Calculated properties

Au₈O₃S [No. 111], (001) biaxial strain, ε = -0.8% | DFT (PBEsol) | m_h* (harmonic average over directions) 0.255 m₀ | elastic strain energy 0.117 meV/atom | average in-plane normal stress (+ tensile, − compressive) -0.119 GPa
BaNaAgSnSe4 [C2], at 2 GPa | DFT (PBE) | m_h* (harmonic average over directions) 0.846 m₀
GaAl4P5 [Cm], -1% biaxial strain in the (001) plane | DFT (PBEsol) | m_h* (harmonic average over directions) 0.323 m₀ | elastic strain energy 2.049 meV/atom | average in-plane normal stress (+ tensile, − compressive) -1.567 GPa
PbO (lead monoxide), 2D sheet | DFT (PBEsol) | m_h* (harmonic average over directions) 1.371 m₀